Computed values

* chalcopyrite cadmium germanium arsenide(110) [I-42d, #122], 8.4 Å film: revTPSS valence band maximum below the vacuum level 5.03 eV